Computed values

SrSbAsO6 (P312), +3% shear strain between [1-100] and [0001]
functional: DD-RSH-CAM
calculated minimum vertical band gap: 6.984 eV
median optical excitation energy: 13.93 eV

Fe₇Mn₃ (P3m1, No. 156), sheared by +4.5% between the [0001] and [112̄0] axes
functional: MEAM (force field)
strain energy: 2.542 meV atom⁻¹
τ: 1.484 GPa

Ti3WC2N2 (R-3m)
functional: BLYP
remark: doubtful: it includes the strain energy of another functional's geometry
formation energy: -1.21 eV/atom

Ba₃Sn₂O₇ (Cmmm, No. 65)
functional: DFT-HSE06
calculated minimum vertical band gap: 3.613 eV

Cs₂RhF₅ (P4/mmm, No. 123)
functional: PBEsol+DMFT
maximum dynamically screened moment of a d shell in the paramagnetic state: 0.038 Bohr magnetons
max. instantaneous d moment: 0.789 Bohr magnetons

K₂HfTaO₆ (P4/mmm, No. 123), P4/mmm chemical order, 67% hetero-pairs
functional: DFT-r2SCAN
N(E) within ~0.4 eV of EF: 0.499 states/eV per atom
total-energy difference E − E(ordered Fm3̄m): 9.345 meV atom⁻¹

EuFCl (P4/nmm), -1% uniaxial strain along [001]
functional: DFT-HSE06
calculated band-gap energy: 2.63 eV

Sr3RuO6 (C2/m)
functional: TM
N(E) within ~0.2 eV of EF: 0.454 states/eV per atom
electron spin polarization in an energy window around EF: 99.77 %
highest spin moment of any atom: 1.340 Bohr magnetons

Ru₄Rh (I4/m, No. 87)
functional: DFT-PBEsol
average volume per atom: 13.4 Å^3/atom

GaSiP (R3m, No. 160)
functional: BLYP
calculated minimum vertical band gap: 1.016 eV

TiPd2Ag4 (C2/m), at 20 GPa
functional: WC
N(E) within ~0.2 eV of EF: 0.447 states/eV per atom

Rb2NbSeCl5 (I4mm)
functional: PBEsol+U
remark: doubtful
CBM effective mass: 2.01 m_e

Mo4Cu3O12 (Im-3)
functional: SevenNet-0 (machine-learned potential)
average volume per atom: 11.5 Å^3/atom

Ru₂Ni₃Al₃Si₂ (Amm2, No. 38), (001) biaxial strain, ε = +2%
functional: MVS
N(E) within ~0.2 eV of EF: 0.318 states/eV per atom

Ti (P6/mmm, No. 191)
functional: DFT-PBEsol
remark: doubtful: the average over energy may be far from the value at the Fermi level itself, and can even change the other way
N(E) within ~0.2 eV of EF: 0.999 states/eV per atom

CsSbTe₂ (R3m, No. 160)
functional: DFT-HSE06
remark: doubtful
harmonic mean of the directional hole effective masses: 1.336 m_e

Ag₆SnSO₈ (I4₁/amd, No. 141)
functional: MACE-MPA-0 (machine-learned potential)
formation energy: -0.81 eV/atom

BeHg₃S₄ (P4̄3m, No. 215)
functional: DFT-r2SCAN
average volume per atom: 22.6 Å^3/atom

C₄H₆AuF₆N₂P (Pa3̄, No. 205), +2% uniaxial deformation along [110], cell otherwise fixed
functional: rVV10
average nearest-neighbor distance: 1.346 Å
shortest P–neighbor distance in the first coordination shell: 1.648 Å
maximum distance from P to its first-shell neighbors: 1.649 Å

SnSeS (P4/mbm, No. 127), using the PbSeS cell parameters
functional: DFT (LDA)
N(E) within ~0.4 eV of EF: 0.141 states/eV per atom

Sn₂TiS₃Te₃ (P3m1, No. 156), using the Sn₂ZrS₃Te₃ cell parameters
functional: mBEEF
calculated band-gap energy: 0.00 eV

Na₂Ta₂Se₃S (P3m1, No. 156), (0001) biaxial strain, ε = -1%
functional: DFT-HSE06
average volume per atom: 19.1 Å^3/atom

Ni₇Sb (Fm3̄m, No. 225)
functional: DFT-PBEsol
average volume per atom: 11.4 Å^3/atom

SnSi₃Bi₄S₄ (P1, No. 1)
functional: r2SCAN+D3(BJ)
calculated band-gap energy: 0.16 eV